Simulation summary

Task: estimate the HSE06@PBE result for the N_O defect (site 2 of 3) in In₂Si₂O₇ (indium disilicate) (C2/m, #12) (14.3% N doping) (remark: doubtful).
Answer: calculated largest eigenvalue gap in the neighborhood of the Fermi level 2.219 eV

Q: What does PBE give for the neutral V_S defect (site 1 of 4) in Zn₄MgS₄Se (R3m, #160) (calculated in a cell of 30 atoms)?
A: The calculated largest eigenvalue gap in the neighborhood of the Fermi level is 1.500 eV and the calculated energy separation between the highest filled and lowest empty states is 1.500 eV.